Computed values

formula	system	functional	remark	result
reaction HfCpCl* → Hf(Cp)* + Cl* on Hf/N-terminated HfN(100)	-	harmonic transition-state theory on optB88-vdW//rev-vdW-DF2	the same calculation in rev-vdW-DF2 missed its lab check on barriers	log10 of the rate constant of the forward reaction in s⁻¹ at 200 °C 1.0; log10 of the rate constant of the forward reaction in s⁻¹ at 300 °C 3.1; log10 of the rate constant of the forward reaction in s⁻¹ at 400 °C 4.6; log10 of the reverse rate constant in s⁻¹ at 300 °C, per site at unit coverages 8.5
uncovered (111) face of aluminum	surface Al atom (bonded to 9 Al, and to Si of the adsorbate; 0.1 Å above the adsorbate-free surface's top heavy atom) beside intact adsorbed Si2Cl6, adsorbed at an areal density of 0.91/nm²	r2SCAN on r2SCAN+rVV10 geometries	partly dissociated, with a bond stretched by over 18%; at best metastable, as a reacted form is lower	ground-state QTAIM charge of Al 0.48 e; Bader charge of Al with the core hole (hole charge included) -1.08 e